With r2SCAN+D3(BJ), we obtain for a sheet of In3Ga5Se8 (+2% biaxial strain in its plane) a hole mass (harmonic mean over directions) of 2.677 m_e.
With DFT-PBEsol, we obtain for monoclinic Sc2GaAl3N6 (No. 8) (uniaxial strain ε = -1% along [100]) a hole mass (harmonic mean over directions) of 0.609 m_e, an energy relative to the unstrained cell of 0.917 meV/atom and a uniaxial stress, positive in tension of -3.010 GPa.
With DFT-PBEsol, we obtain for orthorhombic copper antimony disulfide (No. 62) (+1.8% shear, axes [100] and [001]) a hole mass (harmonic mean over directions) of 2.617 m_e, an energy relative to the unstrained cell of 0.558 meV/atom and a shear stress of 0.494 GPa.
With LDA+U, we obtain for orthorhombic MgZr2O5 (No. 63) (remark: doubtful) a hole mass (harmonic mean over directions) of 1.326 m_e.
With DFT-PBE, we obtain for rhombohedral SnHgS2 (No. 160) a hole mass (harmonic mean over directions) of 0.760 m_e.
With DFT-PBE, we obtain for wurtzite-derived magnesium germanium nitride a hole mass (harmonic mean over directions) of 0.564 m_e.
With DFT-PBE, we obtain for monoclinic HgNBr (No. 14) (at 4 gigapascals) a hole mass (harmonic mean over directions) of 0.484 m_e.
Calculations on monoclinic MgBi2SnO6 (No. 8) with DFT-PBE yield a hole mass (harmonic mean over directions) of 1.596 m_e.
Calculations on RbV2O5 (Pmmn) with DFT-r2SCAN (remark: doubtful) yield a hole mass (harmonic mean over directions) of 4.838 m_e.
Calculations on trigonal HgCd3S4 (No. 156) (same cell size and shape as HgZn3S4) with DFT (LDA) yield a hole mass (harmonic mean over directions) of 0.225 m_e.
Calculations on a sheet of NbWReS6 (+1.2% biaxial strain in its plane) with GLLB-SC yield a hole mass (harmonic mean over directions) of 3.010 m_e.
Calculations on tetragonal Pb2HfTiO6 (No. 99) with mBJ yield a hole mass (harmonic mean over directions) of 0.594 m_e.